Calculated properties

tetragonal ordered Sn₂.₅Ge₀.₅C₂ (space group I4̄, No. 82) by DFT (PBEsol) → hole conductivity effective mass (directional harmonic mean) 0.079 m₀, G_VRH 69.62 GPa, isotropic Young's modulus in the Voigt–Reuss–Hill (VRH) scheme 172.2 GPa, c11 186.1 GPa, c12 61.61 GPa
rhombohedral beryllium cadmium zinc selenide BeCdZn₂Se₄ (space group R3m, No. 160) by DFT (r2SCAN) → m_e* 0.14 m₀
tetragonal W-Pd-Ag compound WPd₂Ag (space group P4/mmm, No. 123), ε_biax = +0.75% in the (001) plane by MACE-MPA-0 (machine-learned potential) → strain energy per atom 1.407 meV per atom, mean in-plane stress σ_∥ (positive = tensile) 1.857 GPa
monoclinic hafnium vanadium germanide HfVGe₄ (space group C2/m, No. 12) by r2SCAN+SOC → formation energy per atom -0.14 eV/atom
MgGa (space group P-6m2) by DFT (r2SCAN) → basal-plane resistivity scaling figure of merit (ρ_0λ) 7.403 10⁻¹⁶ Ω m², bulk resistivity × MFP, c direction 8.844 10⁻¹⁶ Ω m²
InGa4N5 (space group I-4m2) by DFT (PBEsol) → formation energy per atom -0.43 eV/atom
hexagonal scandium indium telluride ScInTe₂ (space group P6₃/mmc, No. 194) by DFT (r2SCAN) → crystallographic density D_x 5.580 g/cc, mean distance to the closest neighbouring atom 3.059 Å, a-axis length 4.201 Å, lattice parameter c 16.16 Å, average distance from the Te site to its 3 nearest neighbors 2.950 Å
BaPb3S4 (space group Cmmm), +0.8% uniaxial strain along [010] by DFT (r2SCAN) (remark: doubtful) → orientationally averaged electronic relative permittivity ε_r,∞ 9.813, n_avg (long-wavelength limit, mean over directions) 3.133